First-principles data

r²SCAN+rVV10 gives ScI3 (No. 148) an isochoric specific heat at 298 K of 0.227 J/(g K). r²SCAN+rVV10 gives AgMg2AlSe4 (No. 121) an isochoric specific heat at 298 K of 0.367 J/(g K).